* hexagonal As7Cu9Mn3Pr2 in P-6: r2SCAN Re(ε) at 633 nm 9.5, imaginary relative permittivity (2nk) at 633 nm 24
* B2 uranium arsenide: r2SCAN Re(ε) at 633 nm 6.5, imaginary relative permittivity (2nk) at 633 nm 24
* Co5Zn in P-62m: r2SCAN Re(ε) at 633 nm -14, imaginary relative permittivity (2nk) at 633 nm 26
* tetragonal Hf3Ru4Zn in P4/mmm: r2SCAN Re(ε) at 633 nm 14, imaginary relative permittivity (2nk) at 633 nm 20
* rhombohedral La2PtSr in R-3m: r2SCAN Re(ε) at 633 nm -6.5, imaginary relative permittivity (2nk) at 633 nm 9.9
* monoclinic GaNi2 in C2/m: r2SCAN Re(ε) at 633 nm -9.0, imaginary relative permittivity (2nk) at 633 nm 18
* orthorhombic AuPdRhZr in Pmmm: r2SCAN Re(ε) at 633 nm 30, imaginary relative permittivity (2nk) at 633 nm 41
* tetragonal LaPt2Ti2 in I4/mmm: r2SCAN Re(ε) at 633 nm -4.1, imaginary relative permittivity (2nk) at 633 nm 22
* SnNb3S6 in P6322: r2SCAN Re(ε) at 633 nm 15, imaginary relative permittivity (2nk) at 633 nm 8.6
* cubic CuHf2Mo in Fm-3m: r2SCAN Re(ε) at 633 nm -6.5, imaginary relative permittivity (2nk) at 633 nm 24
* tetragonal La2SnZn2 in P4/mbm: r2SCAN Re(ε) at 633 nm -5.2, imaginary relative permittivity (2nk) at 633 nm 27
* monoclinic Ge3NiSc2 in Cm: r2SCAN Re(ε) at 633 nm 1.6, imaginary relative permittivity (2nk) at 633 nm 23
* monoclinic IrScY in C2/m: r2SCAN Re(ε) at 633 nm -5.5, imaginary relative permittivity (2nk) at 633 nm 17
* tetragonal AuBa2Ge4Pd3 in P-4m2: r2SCAN Re(ε) at 633 nm -8.8, imaginary relative permittivity (2nk) at 633 nm 11
* hexagonal PaPo3Rb in P63/mmc: r2SCAN+rVV10 Re(ε) at 633 nm 4.2, imaginary relative permittivity (2nk) at 633 nm 8.1
* Zr2PdPt in Amm2: r2SCAN Re(ε) at 633 nm -1.4, imaginary relative permittivity (2nk) at 633 nm 19
* orthorhombic La2NiRhSn4 in Amm2: r2SCAN Re(ε) at 633 nm 1.3, imaginary relative permittivity (2nk) at 633 nm 16
* hexagonal Pt2RhSn3Y3 in P-62m: r2SCAN Re(ε) at 633 nm 9.2, imaginary relative permittivity (2nk) at 633 nm 19
* Dy2Ni12P7 in P-6: r2SCAN Re(ε) at 633 nm -0.06, imaginary relative permittivity (2nk) at 633 nm 15
* orthorhombic MgNiZn4 in Pmma: r2SCAN Re(ε) at 633 nm -3.9, imaginary relative permittivity (2nk) at 633 nm 24
* tetragonal Ba2CaPtSr in P4/mmm: r2SCAN Re(ε) at 633 nm -6.2, imaginary relative permittivity (2nk) at 633 nm 9.0
* orthorhombic PdSn4 in Ccce: r2SCAN Re(ε) at 633 nm -16, imaginary relative permittivity (2nk) at 633 nm 37
* Ti3NiGa2 in P4/mmm: r2SCAN Re(ε) at 633 nm 4.0, imaginary relative permittivity (2nk) at 633 nm 18
* tetragonal CaIr2Zr2 in I4/mmm: r2SCAN Re(ε) at 633 nm 4.4, imaginary relative permittivity (2nk) at 633 nm 12
* LaY2Al in P4/mmm: r2SCAN Re(ε) at 633 nm -1.2, imaginary relative permittivity (2nk) at 633 nm 21
* Ni7GeSb2P2 in I4/mmm: r2SCAN Re(ε) at 633 nm -10, imaginary relative permittivity (2nk) at 633 nm 22
* tetragonal AlGa4Ni3Y2 in P-4m2: r2SCAN Re(ε) at 633 nm -6.0, imaginary relative permittivity (2nk) at 633 nm 14
* YPtIn2 in Cmcm: r2SCAN Re(ε) at 633 nm -1.8, imaginary relative permittivity (2nk) at 633 nm 22
* Ag4In2Ga in P3m1: r2SCAN Re(ε) at 633 nm -22, imaginary relative permittivity (2nk) at 633 nm 16
* orthorhombic Ca3Ga9Rh2 in Immm: r2SCAN Re(ε) at 633 nm -1.1, imaginary relative permittivity (2nk) at 633 nm 23
* hexagonal Ge2Ni6Sb in P-62m: r2SCAN Re(ε) at 633 nm -4.9, imaginary relative permittivity (2nk) at 633 nm 17
* hexagonal Cu2Mg3PdY3 in P-62m: r2SCAN Re(ε) at 633 nm -10, imaginary relative permittivity (2nk) at 633 nm 18